ZnSnO3 (zinc metastannate), (001) slab, about 12 Å thick; r2SCAN; VBM depth below vacuum 8.13 eV
HfZr3O8 in Pmm2, N substituting for O (site 6 of 6), 1 in 16; PBE; lattice parameter a 3.660 Å; length of lattice vector b 7.244 Å; c lattice constant 5.233 Å; doped-site bond distance d_avg, averaged over the 2 nearest neighbours 2.085 Å; change in average atomic volume 0.623 %
Ag2F (silver subfluoride) in P-3m1, no. 164; LDA; density of states N(E) averaged over approximately EF ± 0.2 eV 0.120 states/eV per atom
YLuV2O8 in I-4; PET-OMat-S (machine-learned potential); bulk modulus 144 GPa
Bi3 Pd2 Ru1 in R-3c, no. 167; AM05; density of states N(E) averaged over approximately EF ± 0.4 eV 0.632 states/eV per atom
Ni1 Ru1 Si2 in Pmn21, no. 31; PET-OMat-S (machine-learned potential); atomic volume 13.0 Å³ per atom
Ag3 Ti1 in Imm2, no. 44; EAM (force field); G_Hill 33.03 GPa; modulus of elasticity (Hill average) 90.05 GPa; maximum zone-centre vibrational frequency of the computational cell 230.5 1/cm; Poisson's ratio (Voigt–Reuss–Hill average) 0.363; speed of sound (longitudinal, polycrystalline) 4.163 km/s; polycrystalline transverse sound velocity 1.929 km/s
C2 Ta1 Zr1 in R-3m, no. 166, neutral vacancy on the zirconium sublattice (VZr), 28-atom cell; r2SCAN; average outward displacement of the defect's nearest neighbors 0.064 Å; maximum host-atom displacement 0.088 Å
InBi (indium bismuthide) in P4/nmm, no. 129; PBE (remark: doubtful); density of states N(E) averaged over approximately EF ± 0.2 eV 0.287 states/eV per atom
ordered Cd0.5Zn0.5S in P3m1, no. 156, aluminum on the zinc site (AlZn), 1 in 9; r2SCAN; lattice parameter a 3.981 Å; c lattice constant 6.607 Å; doped-site bond distance d_avg, averaged over the 4 nearest neighbours 2.313 Å; change in average atomic volume 1.149 %
(11-20) WZ indium phosphide surface, 4.2 Å film; PBE+D4; EA 3.58 eV [observed: InP (cubic, F-43m): electron affinity 4.4 eV]
Ca1 Si2 Zn2 in Imm2, no. 44; SevenNet-0 (machine-learned potential); atomic volume 18.5 Å³ per atom